r2SCAN predicts that NbTaIn<sub>2</sub>O<sub>8</sub> (P2, no. 3) has a mean nearest-neighbour (NN) distance of tantalum for a coordination number of 6 of 2.005 Å and a mean nearest-neighbour (NN) distance of niobium for a coordination number of 6 of 2.008 Å.